Relaxed structures from a DFT study of Mn substituting for Si at the Σ5 (310)[001] symmetric tilt grain boundary in fluorite CoSi2

They can include metastable forms and reference structures, such as a clean host or a free molecule. Learned potentials proposed many of the starting structures, and made any amorphous part.

A slab (58 Co, 1 Mn and 115 Si atoms, net moment 1.8 μB), relaxed in r2SCAN with the first 30 atoms held:
174
Lattice="10.6311 0 0 0 8.4046 0 0 0 37.41" pbc="T T F"
Co 8.067 4.074 16.045
Si 1.344 8.139 16.164
Si 9.346 8.125 16.172
Si 1.404 2.187 16.713
Si 9.239 2.201 16.705
Co 5.44 6.574 16.734
Si 6.723 2.365 16.77
Si 3.931 2.54 16.78
Co 0.066 6.302 16.896
Co 10.599 3.744 17.556
Si 6.369 4.648 17.812
Co 4.032 4.795 17.834
Si 8.862 5.316 17.937
Co 2.718 0.79 18.036
Si 1.79 5.16 17.973
Si 3.649 7.077 18.015
Si 7.239 7.159 17.986
Co 8.003 0.861 18.071
Si 0.05 6.97 18.975
Si 9.291 2.719 19.149
Si 6.713 2.516 19.182
Si 1.285 2.681 19.154
Si 3.923 2.696 19.159
Co 5.461 6.512 19.225
Co 7.825 4.416 19.842
Si 6.624 0.042 19.986
Si 4.031 0.055 19.976
Si 9.226 0.244 19.969
Si 1.411 0.268 19.961
Co 2.617 4.339 19.97
Si 10.623 1.452 6.503
Co 5.286 1.533 6.809
Si 9.372 5.748 6.824
Si 1.225 5.722 6.862
Si 3.937 5.68 6.882
Co 2.614 4.084 7.546
Co 7.977 4.099 7.561
Si 1.392 8.197 7.587
Si 9.22 8.179 7.567
Si 3.965 8.305 7.597
Si 6.634 8.349 7.655
Co 5.323 6.604 8.299
Si 1.301 2.383 8.418
Si 3.968 2.435 8.4
Si 6.642 2.421 8.401
Si 9.284 2.43 8.398
Co -0.001 6.636 8.54
Si 3.979 4.898 9.249
Si 6.645 4.931 9.205
Si 9.268 4.924 9.246
Co 2.662 0.712 9.265
Co 7.988 0.727 9.275
Si 1.341 4.91 9.271
Co 5.308 3.253 10.104
Co 10.616 3.251 10.077
Si 4.024 7.426 10.056
Si 6.633 7.428 10.065
Si 1.349 7.46 10.143
Si 9.289 7.467 10.154
Si 1.318 1.561 10.93
Si 3.994 1.557 10.922
Si 6.642 1.575 10.929
Si 9.314 1.562 10.945
Co 2.695 5.77 10.935
Co 7.941 5.765 10.937
Si 1.345 4.071 11.759
Si 3.99 4.077 11.796
Si 6.628 4.087 11.776
Si 9.277 4.07 11.752
Co 0.015 8.284 11.82
Co 5.321 8.269 11.762
Co 2.665 2.381 12.606
Co 7.961 2.401 12.621
Si 1.354 6.592 12.634
Si 9.294 6.599 12.62
Si 3.992 6.599 12.668
Si 6.652 6.604 12.656
Si 9.287 0.722 13.434
Co 10.615 4.896 13.412
Si 1.37 0.692 13.461
Si 4.013 0.725 13.472
Si 6.625 0.729 13.464
Co 5.31 4.905 13.507
Si 1.278 3.176 14.248
Si 9.322 3.198 14.279
Si 3.927 3.255 14.292
Si 6.683 3.259 14.304
Co 8.012 7.484 14.348
Co 2.678 7.458 14.373
Si 6.72 5.722 15.085
Si 9.321 5.746 15.105
Si 1.323 5.762 15.054
Co 10.624 1.397 15.156
Co 5.31 1.634 15.223
Si 3.959 5.67 15.24
Si 6.65 8.329 15.946
Co 2.459 4.046 15.96
Si 4.025 8.331 15.982
Co 5.305 1.788 20.727
Co 10.594 1.862 20.809
Si 1.344 6.003 20.828
Si 9.248 6.01 20.792
Si 3.964 5.979 20.881
Si 6.67 6.018 21.014
Si 9.226 3.539 21.624
Co 2.646 7.73 21.638
Si 1.319 3.527 21.661
Si 3.976 3.488 21.663
Si 6.606 3.494 21.661
Co 7.993 7.736 21.682
Si 1.302 0.999 22.497
Si 3.986 0.996 22.501
Si 6.622 0.992 22.5
Si 9.297 1.017 22.518
Co 10.581 5.197 22.455
Co 5.295 5.159 22.572
Co 2.644 2.669 23.329
Co 7.944 2.683 23.339
Si 1.29 6.882 23.313
Si 3.968 6.883 23.338
Si 6.638 6.884 23.383
Si 9.29 6.881 23.366
Co 5.311 0.164 24.198
Co 10.612 0.161 24.186
Si 3.947 4.334 24.204
Si 6.63 4.345 24.222
Si 1.285 4.354 24.167
Si 9.293 4.353 24.175
Si 1.304 1.844 25.007
Si 3.973 1.848 25.023
Si 6.637 1.836 25.038
Si 9.282 1.841 25.038
Co 2.604 6.045 24.992
Co 7.97 6.038 25.054
Si 3.96 7.71 25.84
Co 5.294 3.545 25.936
Co 10.611 3.526 25.903
Si 1.305 7.715 25.862
Si 6.626 7.729 25.901
Si 9.29 7.732 25.87
Si 3.898 5.244 26.62
Co 2.634 0.977 26.684
Si 1.343 5.179 26.725
Si 6.688 5.22 26.689
Si 9.245 5.157 26.728
Co 7.976 0.992 26.769
Si 1.325 2.64 27.547
Si 3.947 2.58 27.536
Si 6.66 2.638 27.485
Co 10.614 6.834 27.512
Si 9.339 2.713 27.585
Co 5.254 6.84 27.588
Si 6.582 0.137 28.43
Si 9.336 0.111 28.437
Si 1.286 0.163 28.387
Si 3.938 0.164 28.37
Co 2.744 4.322 28.395
Co 5.274 4.38 28.41
Co 7.868 4.293 28.559
Si 9.305 6.06 29.102
Co 10.601 1.849 29.244
Si 3.812 6.144 29.224
Si 6.604 6.111 29.188
Co 5.342 1.914 29.252
Si 1.251 5.95 29.262
Mn 8.006 1.896 29.676
Si 1.379 3.444 29.951
Co 7.952 7.591 30.037
Co 2.572 7.739 30.024
Co 9.794 4.048 30.141
Si 3.885 3.46 30.309
Si 6.347 3.741 30.42
Si 3.853 0.997 30.686
Si 8.009 5.421 31.095

A slab (58 Co and 116 Si atoms, net moment 2.6 μB), relaxed in r2SCAN with the first 30 atoms held:
174
Lattice="10.6311 0 0 0 8.4046 0 0 0 37.41" pbc="T T F"
Co 8.067 4.074 16.045
Si 1.344 8.139 16.164
Si 9.346 8.125 16.172
Si 1.404 2.187 16.713
Si 9.239 2.201 16.705
Co 5.44 6.574 16.734
Si 6.723 2.365 16.77
Si 3.931 2.54 16.78
Co 0.066 6.302 16.896
Co 10.599 3.744 17.556
Si 6.369 4.648 17.812
Co 4.032 4.795 17.834
Si 8.862 5.316 17.937
Co 2.718 0.79 18.036
Si 1.79 5.16 17.973
Si 3.649 7.077 18.015
Si 7.239 7.159 17.986
Co 8.003 0.861 18.071
Si 0.05 6.97 18.975
Si 9.291 2.719 19.149
Si 6.713 2.516 19.182
Si 1.285 2.681 19.154
Si 3.923 2.696 19.159
Co 5.461 6.512 19.225
Co 7.825 4.416 19.842
Si 6.624 0.042 19.986
Si 4.031 0.055 19.976
Si 9.226 0.244 19.969
Si 1.411 0.268 19.961
Co 2.617 4.339 19.97
Si 10.623 1.451 6.503
Co 5.287 1.533 6.809
Si 9.37 5.75 6.824
Si 1.226 5.724 6.863
Si 3.935 5.682 6.882
Co 2.613 4.083 7.546
Co 7.977 4.099 7.561
Si 1.392 8.197 7.587
Si 9.219 8.179 7.566
Si 3.965 8.306 7.596
Si 6.634 8.349 7.655
Co 5.323 6.604 8.299
Si 1.3 2.383 8.418
Si 3.968 2.435 8.399
Si 6.642 2.421 8.401
Si 9.284 2.43 8.398
Co -0.001 6.637 8.54
Si 3.979 4.898 9.248
Si 6.645 4.932 9.205
Si 9.268 4.924 9.246
Co 2.662 0.712 9.265
Co 7.988 0.727 9.275
Si 1.341 4.91 9.271
Co 5.308 3.253 10.104
Co 10.616 3.251 10.078
Si 4.024 7.426 10.056
Si 6.633 7.428 10.065
Si 1.349 7.46 10.143
Si 9.289 7.467 10.154
Si 1.318 1.561 10.93
Si 3.994 1.557 10.922
Si 6.641 1.575 10.929
Si 9.313 1.562 10.945
Co 2.695 5.77 10.935
Co 7.941 5.765 10.936
Si 1.345 4.071 11.759
Si 3.99 4.077 11.795
Si 6.628 4.087 11.775
Si 9.277 4.07 11.752
Co 0.015 8.284 11.82
Co 5.321 8.269 11.762
Co 2.665 2.381 12.605
Co 7.961 2.401 12.621
Si 1.354 6.593 12.634
Si 9.294 6.599 12.62
Si 3.992 6.599 12.668
Si 6.652 6.604 12.656
Si 9.287 0.722 13.434
Co 10.615 4.896 13.412
Si 1.37 0.692 13.461
Si 4.013 0.725 13.472
Si 6.625 0.729 13.464
Co 5.31 4.905 13.506
Si 1.278 3.176 14.248
Si 9.323 3.198 14.279
Si 3.927 3.255 14.292
Si 6.682 3.259 14.304
Co 8.012 7.484 14.348
Co 2.678 7.458 14.373
Si 6.72 5.722 15.085
Si 9.321 5.746 15.105
Si 1.323 5.762 15.054
Co 10.624 1.397 15.156
Co 5.31 1.634 15.223
Si 3.96 5.67 15.24
Si 6.65 8.329 15.946
Co 2.46 4.046 15.96
Si 4.025 8.331 15.982
Co 5.302 1.79 20.724
Co 10.597 1.86 20.808
Si 1.345 6.003 20.826
Si 9.247 6.011 20.794
Si 3.966 5.977 20.883
Si 6.663 6.013 21.018
Si 9.232 3.543 21.614
Co 2.643 7.725 21.639
Si 1.319 3.527 21.663
Si 3.972 3.489 21.668
Si 6.6 3.5 21.653
Co 7.992 7.733 21.689
Si 1.311 1.004 22.495
Si 3.973 1.002 22.49
Si 6.615 0.99 22.492
Si 9.309 1.011 22.519
Co 10.587 5.199 22.456
Co 5.287 5.157 22.585
Co 2.641 2.678 23.339
Co 7.944 2.692 23.314
Si 1.304 6.873 23.327
Si 3.952 6.871 23.346
Si 6.637 6.878 23.387
Si 9.3 6.882 23.372
Co 0.02 0.16 24.194
Co 5.277 0.162 24.18
Si 3.944 4.342 24.232
Si 6.618 4.335 24.227
Si 9.305 4.349 24.171
Si 1.287 4.364 24.183
Si 6.606 1.841 24.978
Si 1.323 1.854 25.038
Si 3.959 1.856 25.031
Si 9.313 1.852 24.978
Co 2.603 6.053 25.041
Co 7.976 6.005 25.058
Si 3.947 7.734 25.85
Si 6.616 7.709 25.843
Si 9.321 7.693 25.848
Co 10.611 3.537 25.916
Si 1.324 7.758 25.912
Co 5.281 3.533 25.973
Co 7.977 0.964 26.598
Si 3.892 5.243 26.679
Si 6.685 5.21 26.7
Co 2.655 1.042 26.761
Si 1.338 5.19 26.769
Si 9.251 5.165 26.769
Si 6.715 2.611 27.421
Si 9.265 2.666 27.502
Si 3.978 2.635 27.634
Si 1.264 2.663 27.602
Co 5.291 6.883 27.573
Co 10.62 6.861 27.558
Si 9.271 0.147 28.341
Si 3.99 0.174 28.334
Si 6.686 0.182 28.343
Si 1.238 0.237 28.484
Co 2.696 4.316 28.533
Co 5.253 4.42 28.466
Co 7.836 4.239 28.599
Si 9.317 6.038 29.158
Si 3.868 6.163 29.236
Si 6.661 6.165 29.165
Co 10.387 1.911 29.294
Si 1.323 6.108 29.281
Co 5.962 2.067 29.475
Si 1.124 3.601 29.922
Si 8.224 2.309 30.044
Co 7.974 7.69 30.012
Co 2.741 7.851 30.009
Si 3.927 3.385 30.322
Co 9.616 4.127 30.388
Si 4.245 1.015 30.623
Si 6.2 4.059 30.648
Si 7.96 5.622 31.203
